Compound	Symmetry	Case	Functional	Result
WSc2O5	C2/m, #12	-	DFT (r2SCAN)	density 6.34 g cm⁻³; E_hull (compound itself excluded from the hull) 63 meV/atom; crystal binding energy relative to isolated atoms 6.93 eV per atom
FeYSi2	Cmcm, #63	(061) face, treated as non-magnetic	DFT (PBEsol)	surface formation energy 1.66 J/m2